Computed values

When PtNiGe (Pm) is calculated with PBE, the lattice constant a is 6.497 Å, the lattice parameter b is 3.634 Å, the unit-cell edge length c is 7.342 Å, the mass per unit volume is 12.51 g/cm^3, the mean NN distance is 2.398 Å and the lattice parameter β (conventional cell) is 91.02 deg.
When TaAsI (R3m) (external pressure of 1 GPa) is calculated with PBE+D3(BJ), the lattice constant a is 3.507 Å, the unit-cell edge length c is 37.60 Å, the mass per unit volume is 9.524 g/cm^3, the mean NN distance is 2.704 Å and the mean distance between the iodine site and the 3 closest atoms is 2.816 Å.
We ran r²SCAN on Sr3HfMn2O9 (P4mm) (-0.75% (001) biaxial strain) and found that its lattice constant a is 3.920 Å, its unit-cell edge length c is 11.65 Å, its mass per unit volume is 6.446 g/cm^3, its mean NN distance is 2.067 Å, its min. Sr–1NN distance is 2.648 Å and its maximum distance from Sr to its first-shell neighbors is 2.955 Å.
When Li4GeCO6 (C2) (external pressure of 8 GPa) is calculated with r²SCAN (remark: doubtful), the lattice constant a is 9.265 Å.